First-principles data

DFT-HSE06 predicts that rhombohedral AlInO4Zn (space group R3m) has a calculated smallest direct gap of 3.463 eV.
PBE0@PBE predicts that the (010) surface plane of orthorhombic In2N3Y (space group Immm) (7.2 Å film) has a conduction band minimum below the vacuum level of 3.08 eV.
DFT-PBEsol predicts that the (010) surface plane of monoclinic As3Ga4InSb2 (space group Cm) (8.4 Å film) has an E_surf of 0.57 J m⁻².
DFT-PBE gives tellurium-site antimony (Sb_Te) in trigonal BaCCd2Te (space group P3m1) (1 in 6) (remark: doubtful: the moment doesn't fit the electron count, so bands are partly filled on this k-mesh) a M_tot per cell of 0.555 Bohr magnetons and a largest atomic spin magnetic moment of 0.062 Bohr magnetons.
rigid-ion Morse (force field) gives cubic Ba3O12SrZr4 (space group Im-3m) a bulk modulus B of 180 GPa.
PBE+D3(BJ) predicts that a sheet of TiSn2S6 (space group C2/m) (1 layer) has a cleavage energy of 0.35 J m⁻².
HSE06@PBE gives the (100) surface plane of t-hafnium oxide (9.0 Å film) an ionization potential of 6.25 eV.
HSE06@PBE predicts that the (110) surface plane of zinc-blende GeSi (space group F-43m) (9.8 Å film, hydrogen-capped) has a conduction band minimum below the vacuum level of 3.18 eV.